DFT results

- Mg (0001) in contact with C-terminated WC (0001): r2SCAN+rVV10 work of separation 4.49 J/m2, Wad (capped at 2γ_metal) 1.33 J/m2, wetting angle 0 deg, metal–substrate distance 1.32 Å
- F-43m GaAs(110) on I-42d CuInSe2(110): r2SCAN+rVV10 work of separation 1.33 J/m2, shortest interatomic distance across the interface 2.35 Å, interface dipole -0.0833 eV
- hexagonal WSe₂ (0001)/tetragonal Ba₂HfS₄ (110): r2SCAN+rVV10 work of separation 0.220 J/m2, shortest interatomic distance across the interface 3.11 Å, interface dipole -0.0484 eV
- Ta (110) in contact with LiCl (001): r2SCAN+rVV10 (remark: this method failed a lab check: a work of adhesion's change between two substrates) work of separation 0.460 J/m2, Wad (capped at 2γ_metal) 0.455 J/m2, wetting angle 147 deg
- tetragonal CuAl₂ (211)/hexagonal TlInS₂ (0001): r2SCAN+rVV10 (remark: this method failed a lab check: work of separation) work of separation 0.458 J/m2
- P63/mmc Ru(10-10) on R-3c CaCO3(10-14): r2SCAN+rVV10 (remark: this method failed a lab check: work of separation) work of separation 0.931 J/m2
- cubic PbSe (110)/orthorhombic LaYO₃ (001): r2SCAN+rVV10 work of separation 1.13 J/m2, shortest interatomic distance across the interface 2.27 Å
- rhombohedral KNdTe₂ (0001)/hexagonal BN (0001): r2SCAN+rVV10 work of separation 0.204 J/m2, shortest interatomic distance across the interface 3.12 Å, interface dipole -0.0771 eV
- trigonal Ta₂N (101̄0)/W (100) [Pm3̄n]: r2SCAN+rVV10 work of separation 5.77 J/m2, shortest interatomic distance across the interface 2.08 Å, contact potential Vc -0.188 eV
- tetragonal MoSi₂ (110)/tetragonal Ag₂ZnSnS₄ (001): r2SCAN+rVV10 (remark: this method failed a lab check: work of separation) work of separation 1.17 J/m2
- tetragonal BaHBr (001)/cubic Lu₂O₃ (100): r2SCAN+rVV10 work of separation 0.797 J/m2, shortest interatomic distance across the interface 2.45 Å, interface dipole -0.304 eV
- rhombohedral Bi₂Te₃ (0001)/orthorhombic MgB₇ (001): r2SCAN+rVV10 work of separation 1.45 J/m2, shortest interatomic distance across the interface 2.19 Å, interface dipole 0.621 eV
- monoclinic PrNbO₄ (010)/rhombohedral NaNO₃ (101̄1): r2SCAN+rVV10 work of separation 0.755 J/m2, shortest interatomic distance across the interface 2.19 Å, interface dipole 0.536 eV
- cubic Ta (110)/cubic K (110): r2SCAN+rVV10 work of separation 1.12 J/m2, shortest interatomic distance across the interface 3.35 Å, contact potential Vc 2.57 eV
- Fm-3m PbS(111) on R-3m RbNdO2(0001): r2SCAN+rVV10 work of separation 0.915 J/m2, shortest interatomic distance across the interface 2.28 Å, interface dipole 4.16 eV
- hexagonal ZrB₂ (101̄1)/hexagonal ScB₂ (101̄1): r2SCAN+rVV10 work of separation 5.97 J/m2, shortest interatomic distance across the interface 1.81 Å, contact potential Vc 0.352 eV